DFT results

At the RPBE level, a (110) film of ScAlN2 (about 8 Å thick ({100} on the underlying cubic axes), with Y for the outermost Sc) shows a CBM depth below vacuum of 1.56 eV.
According to RPBE, a (0001)-oriented CoIr2 surface [P-3m1, #164] (19.1 Å thick layer) (remark: doubtful: it includes the strain energy of another functional's geometry) has a surface energy of 1.61 J/m2.
At the PET-OMat-S (machine-learned potential) level, TaWN2 [P-6, #174] shows an E_form of -0.77 eV/atom.
According to PET-OMat-S (machine-learned potential), V2WO8 [P2] has an atomic volume of 13.3 Å^3/atom.
According to HSE06@PBE, a (11-20)-oriented film of cesium hexafluorobismuthate (approx. thickness 8 Å, Br instead of the outermost F) has an IP of 8.66 eV.
At the PBE0@PBE level, the (11-20) surface of Cs2PtC2 [P-3m1] (5.8 Å film) shows an IP of 2.23 eV.
At the GGA-PBE level, Sn3SiO8 [P2, #3] shows an effective mass of electrons of 0.22 m0.
At the optB88-vdW level, the P_Se defect (next to 3 Hf) in HfTaSe4 [P-3m1, #164] (1 out of 16) shows an electronic DOS in a window of about ±0.4 eV centered on the Fermi energy of 0.372 states/eV per atom.
According to GGA-PBE, a (11-20)-oriented tungsten dinitride surface [P-6m2, #187] (4.3 Å thick layer) (remark: doubtful: it includes the strain energy of another functional's geometry) has a surface energy of 3.57 J/m2.
At the PET-OMat-S (machine-learned potential) level, Bi substituting for Si in SrAlSi [P-6m2] (1 in 8) shows an energy of substitution of 0.80 eV.
At the GGA-PBE level, Rh2NiPtPb8 [P422] shows an atomic volume of 23.1 Å^3/atom.
At the LDA level, KHg2 [Imma, #74] (remark: doubtful: it includes the strain energy of another functional's geometry) shows an E_form of -0.28 eV/atom. In experiments on it, the formation enthalpy is -0.267 eV/atom (orthorhombic, 298 K).
According to r²SCAN, Sn3C2Ge [P6_3mc, #186] has an electronic DOS in a window of about ±0.4 eV centered on the Fermi energy of 0.193 states/eV per atom.
At the SevenNet-l3i5 (machine-learned potential) level, a (110)-oriented niobium carbide surface [F-43m, #216] (3.4 Å thick layer) shows a surface energy of 1.85 J/m2. Experiment gives NbC (Fm-3m) a mean surface energy of 2.35 J/m².
At the GGA-PBEsol level, Ti2FeCo2Ga [Cmcm] (remark: doubtful: it includes the strain energy of another functional's geometry) shows a mixing enthalpy with respect to P63/mmc Ti2Fe3Ga and P63/mmc Ti2Co3Ga of 15.22 meV per atom.
At the GGA-PBEsol level, the neutral N_i defect in ScInN2 [P3m1, #156] (supercell size: 36 atoms) shows a largest displacement of a host atom of 0.469 Å.
According to r²SCAN, HfZr5Au2Ag [Fmm2] has an atomic volume of 21.0 Å^3/atom.
At the WC level, Sr4HfTiNb2O12 [I4/mmm, #139] shows an E_form of -3.29 eV/atom.
According to LDA+U, the (001) facet of karrooite (magnesium dititanate) [Cmcm, #63] (10.0 Å thick layer) has an IP of 6.21 eV.
According to r²SCAN, a (110)-oriented iron monoboride surface [I4_1/amd, #141] (4.1 Å thick layer) has a calculated energy band gap of 0.00 eV. In experiments on bulk FeB (Pnma), the band gap is 0 eV (a metal, no gap).
At the GGA-PBEsol level, a (010)-oriented HfRuTiN3 surface [Imm2, #44] (4.1 Å thick layer) shows a calculated energy band gap of 0.00 eV.
According to GGA-PBE, a (010)-oriented TaNbAl6 surface [C2/m, #12] (9.6 Å thick layer) (remark: doubtful: it includes the strain energy of another functional's geometry) has a surface energy of 2.07 J/m2.
At the LDA level, Cs2SiCl3F3 [Fmm2, #42] (remark: doubtful: the cell and its end members may not have kept one structure) shows a mixing enthalpy with respect to Fm-3m Cs2SiF6 and Fm-3m Cs2SiCl6 of 27.92 meV per atom.
According to r²SCAN, a neutral Zr vacancy in HfZrO4 [P-4m2] (48-atom cell) has an average outward relaxation of the first-neighbor shell around the defect of 0.026 Å and a largest displacement of a host atom of 0.229 Å.
According to PET-MAD-S 1.6 (machine-learned potential), Li4PH [I41/a] has a polycrystalline shear modulus in the Voigt-Reuss-Hill approximation of 22.34 GPa, a polycrystalline Young's modulus (Hill) of 52.95 GPa, an elastic modulus C11 of 45.47 GPa, an elastic modulus C12 of 18.46 GPa, an elastic modulus C13 of 12.47 GPa and an elastic modulus C33 of 78.74 GPa.
At the PBEsol+U level, the (100) facet of titanium dioxide(B) [C2/m, #12] (11.5 Å thick layer) shows a calculated lowest direct bandgap of 3.342 eV. Experiment gives bulk TiO2 (anatase, I41/amd) a smallest direct gap of 3.5 eV.
According to GGA-PBE, a (110)-oriented AgSn2 surface [I4/mmm, #139] (11.4 Å thick layer) (remark: doubtful) has an electronic DOS in a window of about ±0.2 eV centered on the Fermi energy of 0.629 states/eV per atom.
According to GGA-PBE, Remeika phase La3Co4Sn13 (remark: doubtful) has an electronic DOS in a window of about ±0.4 eV centered on the Fermi energy of 0.407 states/eV per atom.
According to GGA-PBEsol, the (100) surface of AuIn2 [P4/nmm] (3.5 Å film) (remark: doubtful: it includes the strain energy of another functional's geometry) has a surface energy of 0.72 J/m2.
At the GGA-PBEsol level, a (001)-oriented MoAlB MAB phase surface (6.2 Å thick layer) shows a surface energy of 3.04 J/m2.
At the GGA-PBE level, the (311) surface of Rh [Fm-3m] (11.4 Å film) shows a work function of 4.84 eV. Measurements on Rh (Fm-3m) find a work function of 4.65 eV.
At the r²SCAN+rVV10 level, Sc2Pt3Si2 [Pbam, #55] shows an electronic DOS in a window of about ±0.4 eV centered on the Fermi energy of 0.202 states/eV per atom.